Computed values

formula  space group  case  method  remark  calculated band gap [eV]  measured
RhIr<sub>3</sub>  P6<sub>3</sub>/mmc, no. 194  (0001) surface, 11.0 Å thick film  HSEsol  -  0.00  -
thallium arsenic selenide  R3m, no. 160  (11-20) surface, 14.7 Å thick film  HSE06@PBE  -  1.55  bulk Tl3AsSe3 (R3m): band gap 1.3 eV
TiAgIn  C2/m  (001) surface, 9.6 Å film  HSE  -  0.00  -
Sn<sub>4</sub>PbSeTe<sub>4</sub>  I4/mmm, no. 139  -  rev-vdW-DF2  -  0.00  -
Ga<sub>2</sub>CaAsPO<sub>7</sub>  R3, no. 146  -  HSE  -  4.95  -
CuScSSe  C2/m, no. 12  -  HSE  -  1.77  -
GaAl<sub>3</sub>Bi<sub>4</sub>O<sub>12</sub>  P2, no. 3  -  DSH  doubtful: the k-points may have missed a band edge, or a crossing of bands  4.16  -
WCu4Al3  -  (110) film, about 8 Å thick, with Ta for the outermost Al  GGA-PBEsol  -  0.00  -
SrCa4S5  C2/m  (010) surface, 8.1 Å film  HSE  -  3.27  -
CuCNSe  R3m, no. 160  -  HSE  -  3.08  -
Ti<sub>2</sub>CSb  R-3m, no. 166  (11-20) surface, 4.8 Å thick film  HSE  -  0.00  -
Ni<sub>4</sub>Pt<sub>3</sub>Fe  Immm, no. 71  (0 1 0) surface, 7.5 Å thick film  GGA-PBEsol  -  0.00  -